Within r2SCAN, a Hf3Zr3SiC2N3(010) slab [Cm] (10.0 Å thick) is found to have an E_vac − E_F of 2.88 eV.
Within PBEsol, a sheet of NbSe2 is found to have an E_vac − E_F of 5.57 eV.
The (110) surface of VCo2Al [Fm-3m] (8.0 Å film) was studied in WC, where its E_vac − E_F equals 4.60 eV.
Experimentally, B (phase not stated) has a work function of 4.45 eV (relatively uncertain, thermionic emission). The (0001) surface of alpha-B [R-3m] (4.2 Å film) was studied in TPSS, where its E_vac − E_F equals 5.16 eV.
Within vdW-DF-cx, the (110) surface of B2 TiRu [Pm-3m] (6.5 Å film) is found to have an E_vac − E_F of 4.72 eV.
Within PBE, a La3ScGe3(11-20) slab [P-6m2] (4.7 Å thick) is found to have an E_vac − E_F of 2.88 eV.
a CrAu4(110) slab [I4/m] (9.3 Å thick) was studied in RPBE, where its E_vac − E_F equals 4.52 eV.
a HfZrCN(11-20) slab [R3m] (9.8 Å thick) was studied in r2SCAN, where its E_vac − E_F equals 3.04 eV.
Within PBE+D3(BJ), a 2D form of vulcanite (copper monotelluride) (3L) is found to have an E_vac − E_F of 4.34 eV.
In the lab, Fe (γ, Fm-3m) shows a work function of 4.31 eV (thermionic). Within PBE, a fcc iron(110) slab (9.9 Å thick) is found to have an E_vac − E_F of 3.89 eV.
Within PBE, a niobium phosphide(110) slab [I4_1md] (4.7 Å thick) is found to have an E_vac − E_F of 4.60 eV.
Within PBE, a Co3NiCu2(100) slab [C2/m] (6.2 Å thick) is found to have an E_vac − E_F of 4.98 eV.
The (101) surface of Cu2TlSe2 [I4/mmm] (7.3 Å film) was studied in r2SCAN, where its E_vac − E_F equals 5.37 eV.
a W3Ge2Si4(100) slab [C2/m] (16.0 Å thick) was studied in PBE, where its E_vac − E_F equals 4.53 eV.
a dinickel boride(100) slab [I4/mcm] (9.8 Å thick) was studied in WC, where its E_vac − E_F equals 4.48 eV.
Within PBE+D3(BJ), a 2D form of YNbSe4 [P2/m] (1L) is found to have an E_vac − E_F of 5.69 eV.